Simulation summary

compound	space group	system	functional	computed band-gap energy [eV]	experimental value
SiGe	Cm, no. 8	-	DFT-PBEsol	0.41	Si0.5Ge0.5 (alloy, amorphous): optical gap = 1.45 eV (film, hydrogenated a-Si,Ge:H, about 50 at.% Ge, glow discharge, Tauc plot)
NbGe2	I4/mmm, no. 139	P = 9 GPa	WC	0.00	NbGe2 (phase not stated) at ambient pressure: band gap = 0 eV (metallic, no gap)
Ga3AlSb4	Pm, no. 6	-	PBE+D3(BJ)	0.20	-
WMo2ReS8	Imm2, no. 44	+2.4% biaxial (010) strain at constant perpendicular cell length	PBE+D3(BJ)	0.00	-
BaSrTi2O6	P4/mmm, no. 123	(001) biaxial strain, ε = +3%	DFT-HSE06	3.03	Ba0.5Sr0.5TiO3 (alloy, Pm-3m): optical gap = 3.96 eV (film)
Hf2SnSiO8	I-4m2	-4.5% biaxial strain in the (110) plane	HSE06@PBE	5.77	-
Sc2InGaSe6	R3	-	DFT-HSE06	1.67	-
LiRh2As	Fm-3m, no. 225	-	DFT-r2SCAN	0.00	-
cubic HfO2	Fm-3m	at 4 GPa	DFT-HSE06	5.47	HfO2 (phase not stated) at ambient pressure: band gap = 5.8 eV (approximate)
tetragonal Ruddlesden-Popper Sr3Hf2O7	I4/mmm	-	DFT-HSE06	5.22	-
Ca2Br3Cl	Pm, no. 6	+2.4% uniaxial deformation along [001]	HSE06@PBE	5.97	-
TaSiC2	P3m1, no. 156	(0001) biaxial strain, ε = -1.5%	DFT-r2SCAN	0.00	-
SrBaRu2O6	Fm-3m, no. 225	(001) biaxial strain, ε = -4.5%	DFT-PBEsol	0.00	-
CsBa2PI2	P-6m2	+3.38% shear strain between [0001] and [11-20]	GW (G₀W₀@PBEsol)	2.01	-
Li2ZnSnH8	P-1, no. 2	P = 5 GPa	PBE0	3.09	-
CoAgGe2	Pmn2_1, no. 31	P = 4.5 GPa	DFT (LDA)	0.00	-
MnFe5	P-3m1, no. 164	(0001) biaxial strain, ε = -1.5%	DFT (LDA)	0.00	-
ScInN2	R-3m	+0.8% biaxial strain in the (0001) plane	HSE03	2.96	-
PbSnI6	R3, no. 146	-0.8% uniaxial deformation along [11-20]	DFT (LDA)	0.62	-
Hf3ZrO8	P-4m2, no. 115	-	HSE06@PBE	6.40	-
Rb2SBr3I3	R3m, no. 160	shear strain of +1.5% between the [0001] and [1-100] directions	PBE0@PBE	2.18	-
GeSi3O8	C2/m, no. 12	(100) biaxial strain, ε = -1.5%	DFT-PBE	3.87	-
Zn2SeTe	P-4m2, no. 115	-	DFT-PBEsol	0.76	ZnSe0.5Te0.5 (alloy, F-43m): band gap = 2.3 eV
Ga4AsN3	P-43m	-	PBEsol+D3	0.00	-
MgAl2ZrO6	R32, no. 155	-	DFT (LDA)	3.85	-
TiHf3O8	C2/m, no. 12	-	PBE0	4.82	-
zinc-blende BeSe	F-43m	-	GW (G₀W₀@PBE)	3.76	band gap = 4.0 eV
otavite (CdCO3)	-	-	optB88-vdW	2.76	-
CdInGaS4	P222	on the lattice of CdInGaSe4	r²SCAN+rVV10	1.46	unstrained CdInGaS4 (phase not stated): band gap = 2.58 eV (single crystal, 20 K, indirect, optical absorption edge)
Sc2Ge2Te5	P-3m1, no. 164	-3% uniaxial deformation along [1-100]	B3LYP	1.29	-
Ge4S2SeTe	Pmmm, no. 47	-	DFT-PBE	0.00	-
B1 PbTe	-	-2% uniaxial deformation along [001]	LDA+SOC	0.16	unstrained PbTe (Fm-3m): band gap = 0.3 eV (298 K)